Calculated properties

Cs2AgCdF6 (I4/mmm) was studied in r2SCAN, where its electric field gradient V$_{zz}$ at Cd equals -10.1 ×10²¹ V/m² and its EFG asymmetry (Cd) equals 0.00.
monoclinic MgB$_{12}$H$_{12}$ (Cc, monoclinic) was studied in r²SCAN+rVV10, where its electric field gradient V$_{zz}$ at Mg equals 1.48 ×10²¹ V/m², its EFG asymmetry (Mg) equals 0.60, its Mg quadrupolar coupling magnitude equals 7.13 MHz and its highest-frequency Mg NQR line equals 2.02 MHz.
Within r2SCAN, hexagonal HfTiGe (P$\bar{6}$2m, hexagonal) is found to have an electric field gradient V$_{zz}$ at Hf of -8.13 ×10²¹ V/m², an EFG asymmetry (Hf) of 0.80, a Hf quadrupolar coupling magnitude of 663 MHz, a highest-frequency Hf NQR line of 132 MHz, an electric field gradient V$_{zz}$ at Ti of 1.79 ×10²¹ V/m² and an EFG asymmetry (Ti) of 0.70.
Within r2SCAN, monoclinic MgSc$_{5}$S$_{6}$ (C2/m, monoclinic) is found to have an electric field gradient V$_{zz}$ at Mg of -0.18 ×10²¹ V/m², an EFG asymmetry (Mg) of 0.11, a Mg quadrupolar coupling magnitude of 0.854 MHz and a highest-frequency Mg NQR line of 0.256 MHz.
rhombohedral Mg$_{2}$TaVO$_{6}$ (R3, rhombohedral) was studied in r²SCAN+U, where its electric field gradient V$_{zz}$ at Ta equals 4.48 ×10²¹ V/m², its EFG asymmetry (Ta) equals 0.01, its Ta quadrupolar coupling magnitude equals 344 MHz, its highest-frequency Ta NQR line equals 73.6 MHz, its electric field gradient V$_{zz}$ at V equals 8.14 ×10²¹ V/m² and its EFG asymmetry (V) equals 0.01.
tetragonal FeRuSi$_{2}$ (P4/mmm, tetragonal) was studied in r2SCAN, where its electric field gradient V$_{zz}$ at Fe equals -2.59 ×10²¹ V/m², its EFG asymmetry (Fe) equals 0.73, its electric field gradient V$_{zz}$ at Ru equals -2.67 ×10²¹ V/m², its EFG asymmetry (Ru) equals 0.65, its Ru quadrupolar coupling magnitude equals 29.7 MHz and its highest-frequency Ru NQR line equals 8.32 MHz.
Within r2SCAN, defect chalcopyrite HgAl$_{2}$Se$_{4}$ (I$\bar{4}$, tetragonal) is found to have an electric field gradient V$_{zz}$ at Se of -15.4 ×10²¹ V/m² and an EFG asymmetry (Se) of 0.12.
Within r²SCAN+rVV10, tetragonal Ba$_{2}$SrSbN (P4/mmm, tetragonal) is found to have an electric field gradient V$_{zz}$ at N of 1.57 ×10²¹ V/m², an EFG asymmetry (N) of 0.00, a N quadrupolar coupling magnitude of 0.774 MHz and a highest-frequency N NQR line of 0.581 MHz.
Within r2SCAN, tetragonal Zr$_{12}$InSn$_{3}$ (P4/mmm, tetragonal) is found to have an electric field gradient V$_{zz}$ at In of -0.28 ×10²¹ V/m², an EFG asymmetry (In) of 0.00, an In quadrupolar coupling magnitude of 5.19 MHz and a highest-frequency In NQR line of 0.865 MHz.
Within r2SCAN, orthorhombic Fe$_{2}$CoSi (Immm, orthorhombic) is found to have an electric field gradient V$_{zz}$ at Si of 1.95 ×10²¹ V/m² and an EFG asymmetry (Si) of 0.01.
Within r2SCAN, tetragonal La$_{2}$Mn$_{2}$O$_{3}$Se$_{2}$ (I4/mmm, tetragonal) is found to have an electric field gradient V$_{zz}$ at La of 10.2 ×10²¹ V/m², an EFG asymmetry (La) of 0.00, a La quadrupolar coupling magnitude of 50.6 MHz, a highest-frequency La NQR line of 10.8 MHz, an electric field gradient V$_{zz}$ at Mn of -8.14 ×10²¹ V/m² and an EFG asymmetry (Mn) of 0.02.
Within r2SCAN, Li4RhPdTl2 (P-4m2) is found to have an electric field gradient V$_{zz}$ at Rh of -0.51 ×10²¹ V/m², an EFG asymmetry (Rh) of 0.00, an electric field gradient V$_{zz}$ at Pd of 0.53 ×10²¹ V/m², an EFG asymmetry (Pd) of 0.00, a Pd quadrupolar coupling magnitude of 8.39 MHz and a highest-frequency Pd NQR line of 2.52 MHz.
tetragonal BaCaAu$_{2}$In (I$\bar{4}$m2, tetragonal) was studied in r2SCAN, where its electric field gradient V$_{zz}$ at Ba equals 7.37 ×10²¹ V/m², its EFG asymmetry (Ba) equals 0.00, its Ba quadrupolar coupling magnitude equals 42.1 MHz, its highest-frequency Ba NQR line equals 21.0 MHz, its electric field gradient V$_{zz}$ at Ca equals 2.46 ×10²¹ V/m² and its EFG asymmetry (Ca) equals 0.00.
Within r²SCAN+U, triclinic CaFe$_{2}$CmO$_{6}$ (P$\bar{1}$, triclinic) is found to have an electric field gradient V$_{zz}$ at Ca of -2.40 ×10²¹ V/m², an EFG asymmetry (Ca) of 0.02, a Ca quadrupolar coupling magnitude of 2.36 MHz and a highest-frequency Ca NQR line of 0.507 MHz.
Within r²SCAN+rVV10, triclinic C$_{13}$H$_{10}$ClN$_{3}$O$_{3}$ (P$\bar{1}$, triclinic) is found to have an electric field gradient V$_{zz}$ at Cl of 36.3 ×10²¹ V/m², an EFG asymmetry (Cl) of 0.07, a Cl quadrupolar coupling magnitude of 71.7 MHz and a highest-frequency Cl NQR line of 35.9 MHz.
Sr2Fe2Ge2C (C2/m) was studied in r2SCAN, where its electric field gradient V$_{zz}$ at Sr equals -1.59 ×10²¹ V/m², its EFG asymmetry (Sr) equals 0.70, its Sr quadrupolar coupling magnitude equals 11.7 MHz, its highest-frequency Sr NQR line equals 1.87 MHz, its electric field gradient V$_{zz}$ at Fe equals -5.34 ×10²¹ V/m² and its EFG asymmetry (Fe) equals 0.28.